First-principles data

Within LDA, a C(N) center (site 3 of 8) in monoclinic ordered Ge0.5Si2.5N4 in Pm (1 out of 16) is found to have a net spin magnetisation per cell of 1 μ_B and a maximum local spin moment of 0.734 μ_B. Within vdW-DF-cx, a two-dimensional structure of rhombohedral SnSb2Se2Te2 in R3m (thickness 1 layer) (remark: doubtful) is found to have an ionization potential (IP) of 4.57 eV. A Cu(i)^{×} center in trigonal Mo2SSeTe2 in P3m1 (24-site supercell, all Δμ = 0 relative to the elemental phases) was studied in optB88-vdW (remark: doubtful: it includes the strain energy of another functional's geometry), where its formation energy equals 1.90 eV. InGaAlAs3 in P3m1 was studied in PET-OMAD-S (machine-learned potential), where its elastic constant C44 equals 26.55 GPa, its Poisson's ratio ν_H in the Hill approximation equals 0.284, its empirically predicted hardness H_V equals 4.605 GPa, its longitudinal wave velocity of the polycrystalline aggregate equals 4.538 km s⁻¹, its transverse elastic wave velocity in the polycrystal equals 2.492 km s⁻¹ and its θ_D from elastic constants equals 284.4 K. A V(N)^{×} center in antiperovskite TlTi3N (35 atoms per supercell) was studied in PBE, where its average outward relaxation of the first-neighbor shell around the defect equals -0.040 Å and its maximum host-atom displacement equals 0.041 Å. The (110) facet of tetragonal Al2NiCo in P4/mmm (6.0 Å thick film) was studied in PBEsol, where its density of states within about 0.2 eV of the Fermi energy equals 0.677 states/eV per atom. A two-dimensional structure of rhombohedral ZnPbSe2 in R3m (2 monolayers) was studied in HSE03, where its calculated energy band gap equals 1.38 eV. Within PBEsol, rhombohedral Sn3TiS8 in R-3m is found to have a calculated widest gap in the density of states around E_F of 0.448 eV and a calculated HOMO-LUMO gap of 0.448 eV.